Calculated properties

compound  system  method  remark  result
amorphous InGaZnO4 (cooled at 3 K/ps)  O atom (bonded to 2 Ga and 1 Zn; 2.99 Å from the defect) at an O vacancy (charge +2; the missing O was bonded to 1 In, 1 Ga and 2 Zn; nearest metals Zn at 2.2 Å, In at 2.5 Å, Ga at 2.7 Å, Zn at 3.0 Å and In at 3.5 Å)  HSE06 on r2SCAN geometries  such values missed their lab check; a learned potential made the glass; includes a lasting rearrangement of the glass  ¹⁷O C_Q 4.61 MHz
amorphous InGaZnO_x (In/Ga/Zn molar ratio 5/1/3)  O atom (bonded to 3 In; 2.97 Å from the defect) at an O vacancy holding two H (charge 0; as two H on metals; the missing O was bonded to 3 In and 1 Zn; nearest metals In at 1.9 Å, In at 2.5 Å, In at 2.5 Å, Zn at 2.6 Å and In at 3.6 Å)  DFT-r2SCAN  such values missed their lab check; a learned potential made the glass  ¹⁷O C_Q 4.75 MHz; η (EFG) 0.69
amorphous gallium-zinc oxide (2:1 Ga:Zn)  O atom (bonded to 2 Ga and 1 Zn; 2.46 Å from the defect) at an O vacancy (charge +2; the missing O was bonded to 3 Ga; nearest metals Ga at 2.4 Å, Ga at 2.5 Å, Ga at 2.6 Å, Ga at 2.8 Å and Zn at 3.0 Å)  LAK on r2SCAN geometries  such values missed their lab check; a learned potential made the glass; includes a lasting rearrangement of the glass  ¹⁷O C_Q 4.51 MHz
amorphous In-Ga oxide (In:Ga = 3:1)  O atom (neighbours Ga at 1.91 Å (which has 5 O), Ga at 1.93 Å (5 O), In at 2.13 Å (5 O); 3.03 Å from the defect) at an O vacancy (charge 0; the missing O was bonded to 1 In and 2 Ga; nearest metals Ga at 2.0 Å, In at 2.0 Å, Ga at 2.7 Å, Ga at 3.2 Å and In at 3.5 Å)  LAK on r2SCAN geometries  such values missed their lab check; a learned potential made the glass  ¹⁷O C_Q 3.42 MHz; η (EFG) 0.70